r2SCAN with half a core hole gives the O atom (of those within 4 Å) whose 1s level changes most at an O vacancy (charge +2) in a-InGaO (In:Ga = 1:2) (remark: such values missed their lab check; a learned potential made the glass; some sites include a lasting rearrangement of the glass) a centroid of the O K-edge absorption (over 528 to 548 eV, with 1 eV broadening, calibrated to ZnO's measured peak, mean over the 8 sites where it's bonded to 3 Ga) of 539.32 eV, a centroid of the O K-edge absorption (over 528 to 548 eV, with 1 eV broadening, calibrated to ZnO's measured peak, mean over the 5 sites where it's bonded to 2 In and 1 Ga) of 538.66 eV, a centroid of the O K-edge absorption (over 528 to 548 eV, with 1 eV broadening, calibrated to ZnO's measured peak, mean over the 6 sites where it's bonded to 2 In and 2 Ga) of 538.95 eV, a centroid of the O K-edge absorption (over 528 to 548 eV, with 1 eV broadening, calibrated to ZnO's measured peak, mean over the 16 sites where it's bonded to 1 In and 2 Ga) of 538.92 eV, a shift of the onset of the O K-edge absorption (relative to the same atom without the defect, mean over 37 sites) of -0.03 eV and a shift of the onset of the O K-edge absorption (relative to the same atom without the defect, lowest of 37 sites) of -1.49 eV.
LAK with a full core hole on r2SCAN geometries gives a hydroxyl's O at interstitial H (charge +1) in amorphous In-Ga-Zn-O (In:Ga:Zn = 4:1:1) (remark: such values missed their lab check; a learned potential made the glass; some sites aren't minima in HSE06; some sites include a lasting rearrangement of the glass) a centroid of the O K-edge absorption (over 528 to 548 eV, with 1 eV broadening, calibrated to ZnO's measured peak, mean over the 4 sites where it's bonded to 2 In) of 539.25 eV, a centroid of the O K-edge absorption (over 528 to 548 eV, with 1 eV broadening, calibrated to ZnO's measured peak, mean over the 4 sites where it's bonded to 2 In and 1 Ga) of 539.48 eV, a centroid of the O K-edge absorption (over 528 to 548 eV, with 1 eV broadening, calibrated to ZnO's measured peak, mean over the 6 sites where it's bonded to 2 In and 1 Zn) of 539.31 eV, a centroid of the O K-edge absorption (over 528 to 548 eV, with 1 eV broadening, calibrated to ZnO's measured peak, mean over the 11 sites where it's bonded to 3 In) of 539.18 eV, a shift of the onset of the O K-edge absorption (relative to the same atom without the defect, mean over 30 sites) of 1.96 eV and a shift of the onset of the O K-edge absorption (relative to the same atom without the defect, lowest of 30 sites) of 1.15 eV.
r2SCAN with a full core hole predicts that a random O atom in amorphous In-Ga-Zn oxide (In:Ga:Zn = 2:3:1) (defect-free) (remark: such values missed their lab check; a learned potential made the glass) has a centroid of the O K-edge absorption (over 528 to 548 eV, with 1 eV broadening, calibrated to ZnO's measured peak, mean over the 4 sites where it's bonded to 1 In, 2 Ga and 1 Zn) of 538.49 eV and a centroid of the O K-edge absorption (over 528 to 548 eV, with 1 eV broadening, calibrated to ZnO's measured peak, mean over the 3 sites where it's bonded to 1 In, 1 Ga and 1 Zn) of 538.43 eV.
LAK with a full core hole on r2SCAN geometries predicts that the O atom (of those within 4 Å) whose 1s level changes most at an O vacancy (charge +2) in a-GaZnO (Ga:Zn = 1:5) (remark: such values missed their lab check; a learned potential made the glass; some sites include a lasting rearrangement of the glass) has a centroid of the O K-edge absorption (over 528 to 548 eV, with 1 eV broadening, calibrated to ZnO's measured peak, mean over the 5 sites where it's bonded to 1 Ga and 2 Zn) of 538.61 eV, a centroid of the O K-edge absorption (over 528 to 548 eV, with 1 eV broadening, calibrated to ZnO's measured peak, mean over the 12 sites where it's bonded to 1 Ga and 3 Zn) of 538.56 eV, a centroid of the O K-edge absorption (over 528 to 548 eV, with 1 eV broadening, calibrated to ZnO's measured peak, mean over the 3 sites where it's bonded to 3 Zn) of 538.60 eV, a centroid of the O K-edge absorption (over 528 to 548 eV, with 1 eV broadening, calibrated to ZnO's measured peak, mean over the 7 sites where it's bonded to 4 Zn) of 538.58 eV, a shift of the onset of the O K-edge absorption (relative to the same atom without the defect, mean over 29 sites) of -0.29 eV and a shift of the onset of the O K-edge absorption (relative to the same atom without the defect, lowest of 29 sites) of -1.30 eV.